* first transition state in the aqueous oxidation of the Si-Si bond of Si(GeH3)(SiH3)(OH)-SiH3 (a cluster model of SiGe) by HO2⁻, 3 further explicit waters, etchant at 1 mol/L, multistep oxidation; at this point: Si-O forms: ωB97M-V/SMD//B3LYP-D4 Si-Si Wiberg bond order (bond to the leaving group) 0.94, intrinsic atomic orbital charge on the central Si 0.64 e, intrinsic atomic orbital charge on the leaving Si 0.35 e, Si-O Wiberg bond order (forming bond) 0.16
* bare Cu2O(111), ordered monolayer of the phosphonic acid C11H25O3P (R-PO(OH)2 → RPO3H* + H*, R = undecyl, H* on a surface anion), 4.84 molecules per nm², 3 per cell: r2SCAN+rVV10 on rev-vdW-DF2 geometries (remark: not checked against measurements; a non-stoichiometric surface may be more stable; not every molecule is bonded to the surface; protons moved, so the layer isn't quite the equation's product; includes a rearrangement of the surface) reaction energy per molecule (from the uncoated surface and the gas, negative if favourable) -2.94 eV
* amorphous In-Ga-Zn oxide (In:Ga:Zn = 2:2:1), O atom (bonded to 2 In and 2 Ga; 3.40 Å from the defect) at interstitial H (charge +1; as a hydroxyl; nearest metals Zn at 2.3 Å, Zn at 2.5 Å, In at 2.7 Å, Ga at 2.9 Å and Ga at 3.0 Å): LAK on r2SCAN geometries (remark: such values missed their lab check; a learned potential made the glass; includes a lasting rearrangement of the glass) quadrupole coupling C_Q of ¹⁷O -2.02 MHz
* SiH$_{2}$Br$_{2}$ adsorbed on the (131) surface of C54-phase TiSi$_{2}$ with mixed Si/Ti termination (lattice parameters a < b < c): r2SCAN+rVV10//rev-vdW-DF2 (remark: the same calculation in rev-vdW-DF2 missed its lab check; an adsorbate has partly split; some starts fell apart, so it may be short-lived) adsorption energy (negative if bound) -1.96 eV, formation energy (against HBr(g), SiH4(g) and H2(g)) -3.55 eV